DFT results

Task: estimate the r²SCAN+rVV10 result for AlTiSe3 (Pnma).
Answer: net magnetization 0.00 Bohr magnetons per atom

Q: What does r²SCAN+rVV10 give for PdScAlTe5 (P-3m1)?
A: The net magnetization is 0.00 Bohr magnetons per atom.

Q: What does r²SCAN+rVV10 give for In2Ge2Te (I41/amd)?
A: The net magnetization is 0.00 Bohr magnetons per atom.

Task: estimate the r2SCAN meta-GGA result for Li2Fe2Ru2O9 (P-3c1).
Answer: net magnetization 0.00 Bohr magnetons per atom

Task: estimate the r²SCAN+rVV10 result for Cu5Se3 (P42/mnm).
Answer: net magnetization 0.00 Bohr magnetons per atom

Task: estimate the r2SCAN meta-GGA result for CaFeIn (Cmmm) (remark: the magnetic order is undecided).
Answer: net magnetization 0.91 Bohr magnetons per atom

Q: What does r²SCAN+rVV10 give for Cu5(BO3)Se (Pnma)?
A: The net magnetization is 0.00 Bohr magnetons per atom.

Task: estimate the HSE06 hybrid DFT result for Cd3BeTe4 (Cmc21).
Answer: net magnetization 0.00 Bohr magnetons per atom

Q: What does r2SCAN meta-GGA give for Hf3GeO8 (I-42m)?
A: The net magnetization is 0.00 Bohr magnetons per atom.

Q: What does DFT (PBEsol) give for TaFeSi (Pnma)?
A: The net magnetization is 0.00 Bohr magnetons per atom.

Task: estimate the r2SCAN meta-GGA result for Ba3FeTiN4 (Pnna) (remark: the magnetic order is undecided).
Answer: net magnetization 0.44 Bohr magnetons per atom

Q: What does r²SCAN+rVV10 give for InMoN2 (P-3m1)?
A: The net magnetization is 0.00 Bohr magnetons per atom.

Q: What does r²SCAN+rVV10 give for Ag2TiNbS4 (P21/c)?
A: The net magnetization is 0.00 Bohr magnetons per atom.

Q: What does r2SCAN meta-GGA give for Nb4BN2 (Cmcm)?
A: The net magnetization is 0.00 Bohr magnetons per atom.

Task: estimate the r²SCAN+rVV10 result for PdGaS3 (Pnnm).
Answer: net magnetization 0.00 Bohr magnetons per atom

Task: estimate the r2SCAN meta-GGA result for Y4Rh7Ge6 (I4/mmm).
Answer: net magnetization 0.00 Bohr magnetons per atom

Task: estimate the r2SCAN meta-GGA result for MnAuGe (F-43m).
Answer: net magnetization 1.39 Bohr magnetons per atom

Q: What does r2SCAN meta-GGA give for LaCoSi2 (Cmcm) (remark: the magnetic order is undecided)?
A: The net magnetization is 0.00 Bohr magnetons per atom.

Task: estimate the r²SCAN+rVV10 result for Bi2HgSe4 (R-3m).
Answer: net magnetization 0.00 Bohr magnetons per atom

Q: What does r²SCAN+rVV10 give for GeV2O7 (Pa-3)?
A: The net magnetization is 0.00 Bohr magnetons per atom.

Task: estimate the r2SCAN meta-GGA result for Ti2Co3CuIn2 (Pn-3m).
Answer: net magnetization 0.00 Bohr magnetons per atom

Task: estimate the r²SCAN+rVV10 result for BeGeW2Te6 (P21).
Answer: net magnetization 0.00 Bohr magnetons per atom

Q: What does r2SCAN meta-GGA give for CuZr2O5 (P-1)?
A: The net magnetization is 0.00 Bohr magnetons per atom.

Q: What does r2SCAN meta-GGA give for Li3BaHoO4 (Pc) (remark: 4f moments left out)?
A: The net magnetization is 0.00 Bohr magnetons per atom.

Task: estimate the r²SCAN+rVV10 result for TiMnAuP (P4/nmm) (remark: the magnetic order is undecided).
Answer: net magnetization 0.19 Bohr magnetons per atom

Q: What does r2SCAN meta-GGA give for niobium digermanide (NbGe2) (Cmcm)?
A: The net magnetization is 0.00 Bohr magnetons per atom.

Task: estimate the r2SCAN meta-GGA result for MnNiRhAl2 (I4mm) (remark: the magnetic order is undecided).
Answer: net magnetization 0.79 Bohr magnetons per atom

Task: estimate the r2SCAN meta-GGA result for ZnAl14P16 (I-42m).
Answer: net magnetization 0.00 Bohr magnetons per atom

Task: estimate the r²SCAN+rVV10 result for Na2S4O6·2H2O (C2).
Answer: net magnetization 0.00 Bohr magnetons per atom

Q: What does r²SCAN+rVV10 give for Y4TiSb5 (Pmma)?
A: The net magnetization is 0.13 Bohr magnetons per atom.

Task: estimate the r2SCAN meta-GGA result for KP3I4 (P-1).
Answer: net magnetization 0.00 Bohr magnetons per atom

Task: estimate the optB86b-vdW result for SbI2Cl7 (P-1).
Answer: net magnetization 0.00 Bohr magnetons per atom